{"compound": "Al4CaO8Sr", "space_group": "Pm, #6", "method": "r2SCAN+rVV10", "calculated energy band gap [eV]": 5.39}
{"compound": "CN3TaZr3", "space_group": "Pmm2, #25", "system": "at the lattice parameters of HfZr3CN3", "method": "AM05", "calculated energy band gap [eV]": 0.00}
{"compound": "F3Pb", "space_group": "Fm-3m, #225", "method": "HISS", "calculated energy band gap [eV]": 4.03}
{"compound": "KMg4Sb3", "space_group": "R-3m, #166", "system": "+2% (0001) biaxial strain", "method": "DFT-HSE06", "calculated energy band gap [eV]": 1.14}